Relaxed structures from a DFT study of an As vacancy near the interface of HfO2 on GaAs(110)

They can include metastable forms and reference structures, such as a clean host or a free molecule. Learned potentials proposed many of the starting structures, and made any amorphous part.

A periodic cell (As95Ga96H8Hf78O156, charge -2, net moment 1 μB), relaxed in HSE06:
433
Lattice="11.3358 12.0234 0 -11.3358 12.0234 0 -0.0142 0.5917 27.5038" pbc="T T T"
As -4.301 12.137 0.021
Ga -3.14 14.296 0.105
Ga 8.229 14.305 0.068
As -10.102 12.113 0.309
As 1.235 12.117 0.343
As -4.451 16.394 0.304
As 6.901 16.394 0.256
As 1.277 4.027 0.383
Ga -8.54 14.063 0.407
As 1.325 16.055 0.449
Ga -2.649 10.365 0.459
Ga 8.704 10.367 0.46
Ga 2.821 14.056 0.46
Ga -2.833 6.166 0.592
As -4.019 8.313 0.644
Ga -8.683 10.137 0.572
Ga 2.641 10.137 0.605
Ga -2.832 18.171 0.629
As 1.26 8.061 0.716
As 7.338 8.312 0.664
As 1.288 20.09 0.738
Ga 2.594 6.002 0.772
Ga 2.626 18.047 0.809
As -1.542 2.17 2.179
Ga -5.51 12.215 2.217
Ga 5.837 12.209 2.188
As -1.551 14.202 2.208
Ga -0.004 0.219 2.401
Ga -0.048 4.082 2.433
As -7.045 10.244 2.383
As 4.295 10.24 2.39
Ga -0.024 12.249 2.424
As -7.071 14.146 2.392
As 4.285 14.138 2.433
Ga -5.705 16.198 2.411
Ga 5.648 16.195 2.389
As -1.413 6.133 2.548
As 4.28 6.204 2.487
Ga -5.652 8.243 2.507
Ga 5.678 8.229 2.5
Ga -0.043 16.104 2.471
As 4.31 18.229 2.517
As -1.413 10.242 2.559
As -1.399 18.159 2.575
As -1.398 22.265 2.557
Ga -0.115 8.195 2.699
Ga -0.096 20.22 2.711
As 7.048 12.188 4.349
Ga -2.855 14.187 4.318
Ga 8.485 14.176 4.286
As 1.423 4.156 4.396
Ga -8.49 10.243 4.414
Ga 2.835 10.241 4.411
As -9.935 12.236 4.426
As -4.298 12.204 4.386
As 1.395 12.237 4.442
Ga -8.45 14.187 4.413
As -4.298 16.178 4.425
As 1.436 16.177 4.43
As 7.045 16.167 4.41
Ga -2.902 6.155 4.49
Ga 2.814 6.19 4.468
As -4.267 8.198 4.511
As 7.067 8.189 4.503
Ga -2.88 10.228 4.516
Ga 8.463 10.211 4.502
Ga 2.889 14.182 4.456
Ga -2.891 18.174 4.512
Ga 2.833 18.208 4.499
As 1.426 8.215 4.559
As 1.447 20.234 4.572
As -1.451 2.178 6.321
Ga -0.022 0.181 6.446
Ga -0.027 4.181 6.384
As 4.203 10.207 6.444
Ga -5.686 12.208 6.426
Ga 5.646 12.191 6.372
As -7.11 14.2 6.44
As -1.453 14.211 6.356
Ga -5.703 16.204 6.446
Ga -0.008 16.198 6.422
Ga 5.64 16.19 6.438
As -1.451 6.188 6.456
As 4.213 6.193 6.475
Ga -5.704 8.205 6.497
Ga -0.043 8.208 6.532
Ga 5.623 8.2 6.481
As -7.119 10.213 6.453
As -1.451 10.213 6.512
Ga -0.027 12.217 6.468
As 4.23 14.187 6.49
As -1.433 18.205 6.478
As 4.237 18.204 6.508
Ga -0.014 20.214 6.546
As -1.432 22.216 6.487
Ga 8.464 14.2 8.332
As 1.385 4.198 8.374
As -4.291 12.207 8.45
As 7.068 12.176 8.363
Ga -8.561 14.197 8.409
Ga -2.867 14.209 8.377
As -4.287 16.212 8.44
As 1.398 16.208 8.426
As 7.042 16.202 8.442
Ga -2.88 6.191 8.458
Ga 2.774 6.215 8.475
As -4.292 8.212 8.499
As 1.337 8.216 8.543
As 7.044 8.197 8.475
Ga -8.541 10.217 8.474
Ga -2.867 10.22 8.532
Ga 2.762 10.218 8.454
Ga 8.497 10.174 8.501
As -9.983 12.2 8.48
As 1.338 12.211 8.516
Ga 2.788 14.186 8.489
Ga -2.861 18.212 8.479
Ga 2.817 18.209 8.526
As 1.405 20.209 8.537
As -1.411 2.192 10.299
Ga 5.615 12.179 10.338
Ga 0.017 4.182 10.391
As -7.179 14.196 10.384
As -1.459 14.238 10.385
Ga -5.762 16.19 10.415
Ga 0.001 16.218 10.428
Ga 5.568 16.203 10.429
As -1.463 6.177 10.453
As 4.196 6.206 10.456
Ga 5.581 8.23 10.453
Ga -5.757 8.258 10.483
As -7.188 10.246 10.503
As 4.133 10.216 10.468
Ga -5.71 12.237 10.474
As 4.187 14.176 10.492
As -1.458 18.199 10.486
As -1.399 22.159 10.512
Ga -0.039 24.208 10.538
Ga -0.105 8.22 10.565
As -1.525 10.253 10.609
Ga -0.07 12.231 10.571
As 4.207 18.238 10.555
Ga 0.024 20.157 10.572
As 7.231 12.159 12.185
Ga 8.429 14.283 12.196
As 1.499 4.086 12.338
Ga -3.029 6.243 12.339
Ga -3.005 14.257 12.277
As 1.452 16.193 12.404
As 6.98 16.216 12.41
Ga -3.033 18.219 12.382
Ga 2.85 6.133 12.521
As 1.357 8.131 12.542
As 6.939 8.207 12.462
As -4.366 8.283 12.482
Ga 8.511 10.081 12.508
Ga 2.671 10.214 12.499
As -4.427 16.225 12.454
Ga -8.61 10.232 12.562
Ga -3.022 10.331 12.621
As -10.027 12.227 12.605
As -4.499 12.366 12.612
Ga -8.327 14.06 12.58
Ga 2.84 14.151 12.587
As 1.415 20.141 12.635
As 1.296 12.233 12.652
Ga 2.916 18.161 12.7
Ga 5.645 12.066 13.927
As -1.406 2.268 14.138
Ga -0.076 4.404 14.133
Ga -6.477 13.245 14.175
As -1.443 14.325 14.205
Ga -0.128 16.466 14.236
As -1.697 6.228 14.357
Ga -0.189 8.189 14.447
As 4.115 10.204 14.393
Ga -6.101 15.854 14.354
Ga 5.513 8.146 14.488
Ga -5.758 8.374 14.509
As -7.259 10.313 14.532
Ga 5.629 16.104 14.481
As -1.811 18.196 14.455
Ga -0.251 20.124 14.46
As 4.068 6.121 14.628
Ga 11.064 12.163 14.563
As 4.285 14.037 14.556
As -1.579 10.225 14.718
Ga -0.23 12.27 14.684
As -1.61 22.161 14.684
As 4.339 18.215 14.778
H 8.872 14.334 15.215
H -2.459 14.37 15.323
O 1.086 17.012 15.474
O 0.89 4.842 15.597
O 6.458 11.647 15.595
H 6.434 8.282 15.745
H -4.757 8.748 15.718
O 6.993 15.961 15.894
O 0.419 7.938 16.284
O 0.367 19.962 16.332
O -0.025 0.661 16.455
Hf -3.035 5.373 16.537
O 0.21 12.785 16.539
Hf 4.407 11.857 16.633
Hf 1.728 6.128 16.723
Hf -6.87 11.93 16.733
O -4.672 12.205 16.695
O -4.092 15.612 16.693
Hf -3.001 17.243 16.841
Hf 1.608 18.234 16.822
O -8.531 13.158 16.965
O -1.414 16.098 16.976
O -2.272 3.712 17.253
O -4.73 6.248 17.301
O -2.902 8.552 17.289
Hf -0.949 9.189 17.327
O -2.722 19.972 17.3
O 3.163 4.671 17.377
Hf 7.259 11.519 17.374
Hf -1.101 21.028 17.382
Hf -4.026 10.509 17.524
O 2.844 10.714 17.494
O 5.886 13.126 17.511
O 3.169 13.185 17.497
O -4.833 18.192 17.534
Hf -0.905 2.243 17.562
O -8.631 10.72 17.6
Hf 6.958 14.769 17.633
O 2.987 16.853 17.626
O 3.234 19.439 17.598
O 3.286 7.369 17.704
O -6.079 10.191 17.687
O 8.551 13.259 17.675
Hf -0.715 14.429 17.659
O 5.44 10.431 17.773
O 9.011 10.624 17.81
O -2.07 10.871 17.904
O -6.404 13.474 17.938
Hf -4.508 14.142 17.926
O 5.183 15.764 17.856
Hf 4.682 17.899 17.931
Hf -10.028 12.182 17.952
O 1.089 2.458 18.121
Hf 1.404 12.17 18.107
O -2.496 13.616 18.15
Hf 4.664 5.823 18.176
O 0.668 5.634 18.262
O -2.402 6.103 18.346
O 1.238 14.499 18.287
Hf -8.017 14.825 18.272
O 0.559 17.635 18.302
Hf 3.299 15.013 18.422
Hf -7.712 9.203 18.479
Hf 3.765 9.226 18.513
O 0.34 10.328 18.519
O -6.141 15.835 18.602
O -2.57 17.831 18.739
O 0.011 22.399 18.728
Hf -3.898 7.485 18.76
Hf -3.872 19.51 18.909
O -0.734 8.014 19.013
O -0.475 0.929 19.084
O -6.063 7.602 19.142
O -0.74 19.912 19.11
O 5.322 7.796 19.282
O -4.171 11.82 19.302
O -0.297 12.929 19.251
O -4.047 9.376 19.404
O 7.325 11.732 19.478
O -0.865 3.495 19.596
Hf -0.685 6.004 19.565
Hf 9.403 11.67 19.566
Hf -2.075 12.04 19.563
O 7.239 15.229 19.638
Hf -0.734 17.896 19.69
O -9.293 12.771 19.83
O -4.146 14.957 19.845
O -0.824 15.511 19.765
O 2.354 3.751 19.913
O 2.216 9.074 19.89
O 2.123 21.022 19.921
O 7.693 9.179 19.951
O 2.077 12.689 20.028
O 5.016 17.212 19.954
O 4.454 14.16 20.069
O 2.364 15.775 20.103
O 4.508 5.443 20.22
O -7.164 10.343 20.211
O 4.262 10.37 20.224
Hf 0.797 2.474 20.309
Hf 0.192 9.219 20.324
O -7.042 14.111 20.277
Hf 0.143 21.137 20.416
Hf 0.82 14.426 20.487
Hf -5.13 10.54 20.645
O -3.986 6.93 20.724
Hf 6.338 10.461 20.655
Hf -5.895 15.588 20.771
O -4.114 18.719 20.817
Hf -2.464 3.39 20.874
O -1.249 10.612 20.91
O 8.997 13.274 20.93
O 0.721 6.439 21.014
Hf -2.545 15.432 20.993
Hf 5.62 15.491 20.975
O -1.917 5.338 21.065
O -2.393 13.322 21.129
O 0.681 18.384 21.133
O -1.186 22.635 21.121
Hf 5.329 18.829 21.16
Hf 5.281 6.973 21.314
Hf -7.896 12.583 21.276
Hf 3.599 12.643 21.29
O -1.917 17.329 21.277
Hf 2.418 5.192 21.449
O 3.369 19.064 21.437
O 3.305 7.205 21.631
O -1.254 8.078 21.629
O -5.948 12.107 21.632
O 5.513 12.097 21.642
Hf 2.323 17.189 21.591
O -1.264 20.07 21.724
O -6.004 8.836 21.819
Hf 3.125 9.243 21.769
Hf 3.125 21.149 21.766
O 0.237 1.314 21.98
O 1.006 3.73 21.994
O 5.317 8.93 21.963
O 0.218 13.338 22.149
O -4.126 16.358 22.127
O 7.312 16.373 22.063
O 1.123 9.021 22.212
O -3.798 10.831 22.245
O 0.983 15.726 22.171
O -7.258 16.203 22.287
O 4.193 16.302 22.255
O 1.156 20.912 22.284
O 7.579 10.844 22.371
Hf -3.082 6.309 22.499
O -8.27 11.005 22.602
O 3.125 11.121 22.617
O 2.956 13.922 22.624
Hf -3.171 18.262 22.605
Hf -2.066 9.637 22.672
O -8.469 13.819 22.679
O 6.019 14.346 22.715
O -1.923 2.998 22.798
Hf 9.766 12.905 22.802
O -5.357 14.326 22.781
Hf -2.116 21.596 22.768
O -1.993 15.082 22.943
Hf 0.27 7.261 22.985
Hf -1.607 13.005 22.981
O -5.36 6.519 23.093
Hf 0.211 19.241 23.1
O -5.457 18.571 23.213
O 1.824 5.886 23.307
O -3.521 8.306 23.258
Hf -5.042 12.299 23.395
Hf 6.347 12.273 23.427
O 1.856 17.944 23.418
O -3.581 20.287 23.355
O -1.29 6.077 23.528
Hf 1.005 2.468 23.639
O -1.347 18.07 23.651
Hf -5.46 8.65 23.849
O -1.245 11.177 23.778
Hf 1.042 14.447 23.791
O -1.252 23.167 23.792
Hf 7.683 15.214 23.949
Hf 5.843 8.681 23.984
O -7.75 8.79 23.95
O 3.567 8.947 24.018
O 8.013 13.178 24.006
Hf -7.081 15.036 23.966
Hf 4.3 15.077 23.967
Hf -3.791 15.208 23.989
O -1.045 8.621 24.126
O -3.39 13.156 24.09
O -1.079 20.609 24.216
O -5.735 10.588 24.275
O -3.44 5.336 24.408
O 5.633 10.634 24.396
O -0.52 1.441 24.529
O -6.687 12.947 24.518
O 4.668 12.993 24.491
O -3.53 17.328 24.497
Hf -7.856 11.355 24.573
Hf 3.503 11.381 24.604
O -9.552 12.361 24.74
O 1.789 12.429 24.726
O -0.537 13.499 24.69
O 2.434 3.227 24.821
O 0.211 4.254 24.803
O 4.026 5.047 24.776
O 4.081 17.086 24.798
O 2.513 15.257 24.877
O 0.246 16.253 24.914
O 6.016 15.578 24.98
O 0.913 7.289 25.116
O -5.415 15.569 25.074
Hf 5.905 17.713 25.132
Hf 2.055 5.269 25.209
Hf -5.513 17.706 25.209
O 0.89 19.278 25.202
Hf -1.474 5.117 25.314
Hf 2.09 17.28 25.307
O 0.972 9.873 25.352
Hf 0.026 11.678 25.432
Hf -1.493 17.073 25.385
O 0.956 21.86 25.367
Hf 0.014 23.693 25.386
O -5.533 7.621 25.499
O 5.701 7.624 25.606
Hf 2.558 8.554 25.7
Hf 2.558 20.55 25.656
O -2.465 3.405 25.762
O -2.508 15.395 25.833
Hf -0.601 8.581 26.023
Hf -0.601 20.584 26.109
O -7.901 10.28 26.326
O 3.106 6.768 26.414
O 3.425 10.326 26.369
O 3.138 18.805 26.444
O -1.599 6.798 26.524
O -1.327 10.429 26.58
O -1.596 18.771 26.581
O -1.325 22.447 26.601
H -7.477 14.612 26.775
H 3.888 14.591 26.829
H 6.422 8.849 26.976
H -4.942 8.856 26.959
As 7.045 12.733 27.491

A periodic cell (As95Ga96H8Hf78O156, charge -3), relaxed in HSE06:
433
Lattice="11.3358 12.0234 0 -11.3358 12.0234 0 -0.0142 0.5917 27.5038" pbc="T T T"
As -4.302 12.137 0.027
Ga -3.139 14.296 0.102
Ga 8.23 14.306 0.068
As -10.1 12.111 0.309
As 1.233 12.115 0.344
As -4.452 16.393 0.301
As 6.899 16.394 0.254
As 1.279 4.026 0.384
Ga -8.538 14.062 0.411
As 1.327 16.054 0.45
Ga -2.651 10.363 0.459
Ga 8.708 10.365 0.46
Ga 2.821 14.053 0.463
Ga -2.834 6.163 0.592
As -4.022 8.31 0.644
Ga -8.679 10.134 0.568
Ga 2.639 10.135 0.606
Ga -2.83 18.168 0.625
As 1.257 8.06 0.716
As 7.34 8.311 0.663
As 1.289 20.089 0.736
Ga 2.595 6.003 0.771
Ga 2.628 18.046 0.808
As -1.54 2.17 2.181
Ga -5.509 12.215 2.226
Ga 5.84 12.209 2.191
As -1.552 14.203 2.21
Ga 0 0.218 2.403
Ga -0.046 4.082 2.434
As -7.045 10.244 2.385
As 4.295 10.24 2.39
Ga -0.026 12.249 2.425
As -7.072 14.146 2.398
As 4.286 14.137 2.436
Ga -5.704 16.199 2.41
Ga 5.65 16.194 2.39
As -1.414 6.133 2.548
As 4.28 6.205 2.486
Ga -5.652 8.243 2.512
Ga 5.68 8.23 2.501
Ga -0.041 16.103 2.473
As 4.31 18.228 2.52
As -1.417 10.242 2.56
As -1.398 18.159 2.573
As -1.396 22.265 2.558
Ga -0.117 8.195 2.699
Ga -0.091 20.219 2.711
Ga -2.855 14.188 4.323
Ga 8.489 14.176 4.291
As 1.424 4.158 4.397
Ga -8.487 10.245 4.421
Ga 2.834 10.242 4.413
As -9.934 12.238 4.431
As -4.301 12.207 4.396
As 1.392 12.238 4.445
As 7.05 12.189 4.352
Ga -8.449 14.189 4.423
As -4.299 16.18 4.425
As 1.435 16.177 4.434
As 7.046 16.167 4.413
Ga -2.902 6.155 4.494
Ga 2.814 6.194 4.469
As -4.27 8.199 4.517
As 7.069 8.191 4.505
Ga -2.884 10.23 4.521
Ga 8.468 10.213 4.506
Ga 2.888 14.182 4.46
Ga -2.888 18.176 4.513
Ga 2.835 18.207 4.506
As 1.423 8.217 4.56
As 1.449 20.235 4.573
As -1.448 2.179 6.325
Ga -0.024 4.183 6.389
As 4.201 10.21 6.445
Ga -5.687 12.213 6.445
Ga 5.647 12.193 6.377
As -1.458 14.213 6.364
Ga -5.705 16.207 6.448
Ga -0.009 16.199 6.429
Ga 5.641 16.189 6.445
Ga -0.015 0.183 6.458
As -1.453 6.189 6.459
As 4.212 6.198 6.474
Ga -5.708 8.208 6.507
Ga -0.049 8.213 6.534
Ga 5.625 8.204 6.484
As -7.119 10.218 6.461
As -1.459 10.217 6.518
Ga -0.032 12.22 6.472
As -7.113 14.204 6.453
As 4.227 14.187 6.495
As -1.431 18.209 6.478
As 4.236 18.203 6.516
As -1.428 22.219 6.491
Ga -0.007 20.217 6.552
Ga 8.471 14.201 8.343
As 1.387 4.202 8.377
As 7.071 12.179 8.366
Ga -8.552 14.2 8.438
Ga -2.875 14.211 8.39
As -4.292 16.217 8.439
As 1.394 16.209 8.433
As 7.042 16.201 8.448
Ga -2.891 6.199 8.459
Ga 2.771 6.222 8.476
As -4.303 8.217 8.511
As 1.33 8.222 8.543
As 7.047 8.204 8.476
Ga -8.527 10.222 8.497
Ga -2.882 10.229 8.54
Ga 2.756 10.223 8.456
Ga 8.505 10.179 8.511
As -9.975 12.203 8.492
As -4.306 12.216 8.476
As 1.328 12.214 8.522
Ga 2.784 14.188 8.496
Ga -2.862 18.213 8.48
Ga 2.818 18.21 8.541
As 1.414 20.215 8.538
As -1.395 2.186 10.304
Ga 5.617 12.185 10.343
Ga 0.003 4.199 10.384
As -1.478 6.188 10.45
As -7.177 14.203 10.419
As -1.482 14.245 10.405
Ga -5.759 16.199 10.423
Ga -0.009 16.216 10.437
Ga 5.566 16.207 10.438
As 4.194 6.216 10.453
Ga 5.583 8.237 10.455
Ga -5.761 8.267 10.509
As -7.19 10.25 10.534
As 4.132 10.223 10.466
Ga -5.709 12.237 10.532
As 4.185 14.178 10.497
As -1.45 18.209 10.476
As -1.385 22.16 10.515
Ga -0.129 8.235 10.557
As -1.551 10.26 10.618
Ga -0.094 12.236 10.575
As 4.205 18.24 10.572
Ga 0.038 20.154 10.577
Ga -0.009 24.202 10.567
As 7.24 12.163 12.183
Ga 8.438 14.288 12.196
As 1.478 4.12 12.324
Ga -3.044 6.257 12.34
Ga -3.05 14.241 12.297
As 1.446 16.193 12.409
As 6.984 16.213 12.414
As -4.419 16.261 12.45
Ga -3.022 18.231 12.369
Ga 2.828 6.169 12.506
As 1.333 8.155 12.527
As 6.944 8.219 12.461
As -4.387 8.285 12.519
Ga 8.521 10.085 12.508
Ga 2.659 10.227 12.49
Ga -3.068 10.359 12.63
As -9.977 12.224 12.625
As 1.282 12.239 12.649
Ga -8.333 14.125 12.623
Ga 2.83 14.151 12.592
As 1.42 20.148 12.632
Ga -8.546 10.216 12.659
As -4.555 12.373 12.697
Ga 2.909 18.162 12.725
Ga 5.647 12.068 13.919
As -1.393 2.267 14.135
Ga -0.084 4.415 14.127
As -1.454 14.325 14.208
Ga -0.139 16.464 14.239
Ga -6.171 15.983 14.296
As -1.704 6.233 14.355
Ga -0.202 8.197 14.442
As 4.105 10.228 14.382
Ga -6.593 13.473 14.372
Ga 5.506 8.19 14.482
Ga 11.091 12.161 14.549
Ga 5.628 16.077 14.485
As -1.817 18.201 14.455
Ga -0.24 20.121 14.457
As 4.036 6.214 14.613
Ga -5.786 8.33 14.568
As 4.286 14.019 14.554
As -7.322 10.137 14.671
As -1.593 10.229 14.721
Ga -0.242 12.269 14.683
As -1.597 22.165 14.682
As 4.355 18.158 14.794
H 8.884 14.33 15.214
H -2.46 14.363 15.337
O 1.077 17.003 15.48
O 0.892 4.847 15.588
O 6.456 11.645 15.591
H 6.427 8.317 15.739
H -4.75 8.7 15.764
O 7.002 15.945 15.894
O 0.425 7.939 16.274
O 0.361 19.951 16.337
O -0.024 0.664 16.45
Hf -3.032 5.368 16.534
O 0.214 12.78 16.538
Hf 4.406 11.858 16.625
Hf 1.733 6.136 16.708
Hf -6.868 11.949 16.694
O -4.644 12.218 16.699
O -4.083 15.593 16.711
Hf -3.006 17.222 16.838
Hf 1.608 18.23 16.82
O -8.534 13.176 16.973
O -1.406 16.096 16.979
O -2.264 3.71 17.252
O -4.722 6.231 17.305
O -2.882 8.526 17.281
Hf -0.944 9.182 17.321
O -2.729 19.996 17.303
O 3.171 4.677 17.359
Hf 7.257 11.518 17.37
Hf -1.098 21.034 17.375
Hf -0.904 2.24 17.547
Hf -4.031 10.492 17.483
O 2.845 10.71 17.49
O 5.886 13.123 17.511
O 3.17 13.182 17.496
O -4.833 18.194 17.529
O -8.653 10.738 17.619
Hf 6.96 14.766 17.633
O 2.984 16.841 17.628
O 3.232 19.42 17.611
O 3.289 7.373 17.709
O -6.069 10.199 17.691
O 8.55 13.258 17.671
Hf -0.71 14.423 17.654
O 5.441 10.43 17.773
O 9.011 10.631 17.805
O -2.075 10.854 17.9
Hf -4.501 14.1 17.918
O 5.184 15.755 17.857
Hf 4.68 17.893 17.916
Hf -10.026 12.197 17.952
O -6.404 13.462 17.958
O 1.083 2.47 18.12
Hf 1.406 12.165 18.105
O -2.482 13.604 18.149
Hf 4.664 5.824 18.173
O 0.679 5.642 18.256
O -2.396 6.09 18.348
O 1.24 14.493 18.288
Hf -8.009 14.828 18.265
O 0.567 17.631 18.307
Hf -7.716 9.215 18.438
Hf 3.302 15.008 18.423
Hf 3.769 9.229 18.512
O 0.341 10.324 18.521
O -6.149 15.843 18.607
O -2.568 17.836 18.729
O -0.005 22.406 18.735
Hf -3.891 7.479 18.753
Hf -3.869 19.511 18.901
O -0.726 8.005 19.011
O -0.479 0.94 19.082
O -6.051 7.591 19.133
O -0.738 19.911 19.105
O 5.327 7.803 19.282
O -4.168 11.825 19.292
O -0.293 12.921 19.251
O -4.036 9.375 19.384
O 7.328 11.729 19.478
O -0.862 3.513 19.602
Hf -0.679 5.99 19.557
Hf 9.409 11.669 19.56
Hf -2.075 12.026 19.551
O 7.242 15.229 19.64
Hf -0.733 17.895 19.683
O -9.302 12.779 19.836
O -4.149 14.944 19.842
O -0.823 15.505 19.763
O 2.353 3.762 19.906
O 2.22 9.075 19.892
O 2.12 21.016 19.906
O 7.696 9.175 19.96
O 2.082 12.686 20.028
O 5.01 17.203 19.957
O 4.46 14.154 20.074
O 2.366 15.765 20.106
O 4.503 5.45 20.221
O -7.167 10.333 20.192
O 4.263 10.377 20.226
Hf 0.798 2.484 20.303
Hf 0.193 9.211 20.32
O -7.051 14.119 20.282
Hf 0.144 21.138 20.409
Hf 0.82 14.42 20.484
Hf -5.135 10.541 20.611
O -3.981 6.929 20.721
Hf 6.342 10.461 20.654
Hf -5.893 15.59 20.76
O -4.114 18.713 20.811
Hf -2.461 3.391 20.874
O -1.245 10.605 20.908
O 8.997 13.276 20.93
O 0.722 6.438 21.014
Hf -2.547 15.422 20.983
Hf 5.621 15.49 20.976
O -1.916 5.34 21.07
O -2.387 13.314 21.122
O 0.68 18.374 21.133
Hf 5.332 18.832 21.141
O -1.187 22.637 21.124
Hf 5.285 6.979 21.308
Hf -7.9 12.585 21.271
Hf 3.603 12.638 21.288
O -1.919 17.321 21.269
Hf 2.424 5.196 21.445
O 3.37 19.059 21.435
O 3.308 7.207 21.635
O -1.255 8.075 21.63
O -5.951 12.101 21.616
O 5.517 12.094 21.647
Hf 2.327 17.184 21.587
O -1.262 20.066 21.719
Hf 3.126 21.146 21.741
O -6.007 8.836 21.808
Hf 3.124 9.243 21.769
O 0.236 1.32 21.977
O 1.012 3.734 21.994
O 5.317 8.932 21.965
O 0.224 13.33 22.148
O -4.126 16.352 22.122
O 7.314 16.369 22.065
O 1.124 9.018 22.213
O -3.801 10.825 22.225
O 0.988 15.719 22.171
O -7.256 16.2 22.286
O 4.191 16.29 22.26
O 1.159 20.909 22.276
O 7.581 10.842 22.374
Hf -3.082 6.309 22.495
O -8.269 11 22.589
O 3.127 11.118 22.62
O 2.96 13.912 22.631
Hf -3.169 18.255 22.597
Hf -2.069 9.636 22.665
O -8.471 13.816 22.679
O 6.023 14.342 22.72
O -1.921 2.997 22.8
Hf 9.769 12.902 22.798
O -5.355 14.319 22.776
Hf -2.114 21.593 22.763
O -1.993 15.076 22.936
Hf 0.27 7.259 22.982
Hf -1.603 13.001 22.973
O -5.361 6.516 23.084
Hf 0.214 19.238 23.092
O -5.456 18.569 23.209
O 1.827 5.888 23.308
O -3.522 8.305 23.254
Hf -5.039 12.29 23.376
Hf 6.352 12.269 23.43
O 1.859 17.94 23.415
O -3.579 20.283 23.351
O -1.29 6.077 23.53
Hf 1.006 2.471 23.634
O -1.345 18.066 23.644
Hf -5.462 8.646 23.837
O -1.247 11.174 23.776
Hf 1.047 14.44 23.787
O -1.248 23.164 23.791
O -7.75 8.797 23.947
Hf 7.684 15.211 23.947
Hf 5.848 8.678 23.983
O 3.569 8.946 24.021
O 8.018 13.175 24.007
Hf -7.08 15.029 23.959
Hf 4.301 15.071 23.969
Hf -3.792 15.199 23.981
O -1.049 8.621 24.124
O -3.39 13.147 24.08
O -1.077 20.605 24.212
O -5.728 10.584 24.268
O -3.44 5.334 24.407
O 5.637 10.63 24.4
O -0.514 1.438 24.527
O -6.685 12.937 24.504
O 4.672 12.988 24.497
O -3.528 17.321 24.49
Hf -7.851 11.341 24.561
Hf 3.507 11.378 24.606
O -9.546 12.347 24.74
O 1.79 12.423 24.73
O -0.536 13.496 24.686
O 2.436 3.224 24.82
O 0.212 4.254 24.802
O 4.028 5.044 24.775
O 4.08 17.083 24.797
O 2.514 15.253 24.879
O 0.247 16.25 24.914
O 6.017 15.578 24.981
O 0.91 7.287 25.116
O -5.414 15.563 25.068
Hf 5.905 17.713 25.122
Hf 2.057 5.267 25.206
Hf -5.51 17.701 25.2
O 0.892 19.273 25.198
Hf -1.473 5.115 25.313
Hf 2.09 17.277 25.303
O 0.969 9.871 25.352
Hf 0.024 11.676 25.429
Hf -1.494 17.069 25.377
O 0.957 21.853 25.366
Hf 0.018 23.689 25.382
O -5.534 7.621 25.491
O 5.707 7.618 25.603
Hf 2.555 8.553 25.698
Hf 2.56 20.547 25.651
O -2.463 3.404 25.763
O -2.508 15.39 25.83
Hf -0.604 8.579 26.019
Hf -0.599 20.58 26.104
O -7.899 10.275 26.323
O 3.106 6.768 26.413
O 3.423 10.323 26.371
O 3.139 18.803 26.444
O -1.6 6.795 26.524
O -1.33 10.429 26.579
O -1.596 18.766 26.577
O -1.323 22.443 26.599
H -7.475 14.612 26.779
H 3.888 14.586 26.833
H -4.944 8.853 26.959
H 6.423 8.85 26.975
As 7.048 12.732 27.493
